Simulation summary

1. Ag₃Pd₄Sc in I4/mmm: r2SCAN reflectance dip wavelength 430 nm, R at the reflectance dip 56 %
2. ZrAsSe in P4/nmm: r2SCAN reflectance dip wavelength 570 nm, R at the reflectance dip 40 %
3. NdS2 in P4/nmm: r2SCAN reflectance dip wavelength 480 nm, R at the reflectance dip 12 %
4. CoSn2 in I4/mcm: r2SCAN reflectance dip wavelength 540 nm, R at the reflectance dip 50 %